* gallium monophosphide (GaP) (space group F-43m), Si_P substitutional defect at a 30° Shockley partial with Ga core, Burgers vector 1/6⟨112⟩, line along ⟨110⟩, glide plane (111), core structure: glide set, with its core atoms paired along the line, one defect per 15.4 Å of line: DFT-r2SCAN d<sub>NN</sub>(Si) at the dislocation core, q = -1 2.33 Å, Loewdin partial charge of the silicon atom at the dislocation core, for overall defect charge -1 -0.08 e, distance of the lowest-energy site from the dislocation core centre, charge state -1 3.3 Å, excess Voronoi volume, in the undecorated dislocation core, of the lowest-energy site for defect charge -1 4.5 %